AM05 run on ZrAlC (P4/nmm) finished: DOS within ~0.2 eV of E_F = 0.321 states/eV per atom
LDA run on ordered Sn0.5Ge3.5C (I-4m2), +2% (100) biaxial strain (remark: doubtful) finished: DOS within ~0.2 eV of E_F = 0.209 states/eV per atom
WC run on HfNb3CN3 (P3m1) finished: DOS within ~0.2 eV of E_F = 0.414 states/eV per atom
SCAN+rVV10 run on Zr2RuZn (P4/mmm) finished: DOS within ~0.2 eV of E_F = 0.378 states/eV per atom
revTPSS run on Ti3Ge (Pm-3n) finished: DOS within ~0.2 eV of E_F = 1.483 states/eV per atom
MS-B86bl run on RuCuTi2 (Fm-3m) finished: DOS within ~0.2 eV of E_F = 0.736 states/eV per atom, average Fermi velocity = 3.134 10⁵ m/s
PBEsol run on VWSi2C4 (P3m1), in the NbWSi2C4 lattice finished: DOS within ~0.2 eV of E_F = 0.333 states/eV per atom
BLYP run on PtAuIn (Imma) finished: DOS within ~0.2 eV of E_F = 0.141 states/eV per atom
PBEsol run on SnCd3SeTe3 (R3m) finished: DOS within ~0.2 eV of E_F = 0.160 states/eV per atom
HSE06 run on HfNb2Mo (P4/mmm), +3% shear strain between [001] and [100] finished: DOS within ~0.2 eV of E_F = 0.924 states/eV per atom, average Fermi velocity = 4.787 10⁵ m/s, strain energy E_s = 0.753 meV/atom, shearing stress = 0.674 GPa
PBEsol run on MgHfRuCu (F-43m) finished: DOS within ~0.2 eV of E_F = 0.623 states/eV per atom, average Fermi velocity = 4.701 10⁵ m/s, Voigt–Reuss–Hill shear modulus = 43.08 GPa, Young's modulus (Voigt–Reuss–Hill average) = 117.5 GPa, elastic stiffness constant C11 = 172.3 GPa, elastic stiffness constant C12 = 128.4 GPa
PBEsol run on TiNb5 (Cmmm), at 2.5 GPa finished: DOS within ~0.2 eV of E_F = 1.528 states/eV per atom
MS0 run on IrCu (P4/nmm) finished: DOS within ~0.2 eV of E_F = 0.654 states/eV per atom, average Fermi velocity = 3.575 10⁵ m/s
HSE06 run on SrCuO2 (Cmcm) finished: DOS within ~0.2 eV of E_F = 0.129 states/eV per atom
rMS-RPBEl run on TaPt2S3Se3 (P3m1), uniaxial [1-100] strain of -2.4%, laterally clamped finished: DOS within ~0.2 eV of E_F = 0.226 states/eV per atom
HSE06 run on BaNiSn2 (R-3m) finished: DOS within ~0.2 eV of E_F = 0.336 states/eV per atom, average Fermi velocity = 7.189 10⁵ m/s
r²SCAN+D3(BJ)-ATM run on Sc2N (I41/amd) finished: DOS within ~0.2 eV of E_F = 0.926 states/eV per atom
r²SCAN-L run on IrPd3Cu4 (P4/mmm) finished: DOS within ~0.2 eV of E_F = 0.939 states/eV per atom
r2SCAN run on WPd3 (I4/mmm), in the NbPd3 lattice finished: DOS within ~0.2 eV of E_F = 0.655 states/eV per atom, average Fermi velocity = 4.007 10⁵ m/s
PBEsol run on Ti3Co2Ir3 (P-62m), uniaxial [0001] strain of -2.4% finished: DOS within ~0.2 eV of E_F = 0.980 states/eV per atom, strain energy E_s = 6.407 meV/atom, uniaxial stress (+ tensile, − compressive) = -6.233 GPa
TM run on ZnNi2Si2 (I4/mmm) finished: DOS within ~0.2 eV of E_F = 0.448 states/eV per atom
LDA run on SrRu2GeAs (I4mm), +3% (001) biaxial strain finished: DOS within ~0.2 eV of E_F = 0.457 states/eV per atom, strain energy E_s = 24.84 meV/atom, average in-plane stress (tensile positive) = 7.244 GPa
r2SCAN run on Heusler MnCu2Sb finished: DOS within ~0.2 eV of E_F = 0.413 states/eV per atom, average Fermi velocity = 5.166 10⁵ m/s, spin polarization near the Fermi level = -21.28 %, max. atomic spin moment m_s = 4.095 μB
HISS run on Mg3Zr4Al (P4/mmm) finished: DOS within ~0.2 eV of E_F = 0.466 states/eV per atom
LDA run on RhPt3 (Pmmm) finished: DOS within ~0.2 eV of E_F = 1.889 states/eV per atom, average Fermi velocity = 3.132 10⁵ m/s
PBEsol run on Mo2Cr3Fe (R-3m), under 8 GPa pressure finished: DOS within ~0.2 eV of E_F = 1.410 states/eV per atom
vdW-DF-C09 run on GeSe (Cmcm) finished: DOS within ~0.2 eV of E_F = 0.120 states/eV per atom
LDA (VWN) run on TiP-type ZrAs (P63/mmc), at 5 GPa finished: DOS within ~0.2 eV of E_F = 0.308 states/eV per atom
OFR2 run on T′-lanthanum copper oxide (I4/mmm) finished: DOS within ~0.2 eV of E_F = 0.119 states/eV per atom
vdW-DF2 run on WTi4 (C2/m) finished: DOS within ~0.2 eV of E_F = 1.558 states/eV per atom
HSE03 run on rhodium aluminide (RhAl) (P4/mmm) finished: DOS within ~0.2 eV of E_F = 0.197 states/eV per atom, average Fermi velocity = 6.704 10⁵ m/s
LDA run on CGe2Si5 (P3m1), applied [11-20]–[1-100] shear of +2.25% finished: DOS within ~0.2 eV of E_F = 0.073 states/eV per atom, strain energy E_s = 1.758 meV/atom, shearing stress = 1.399 GPa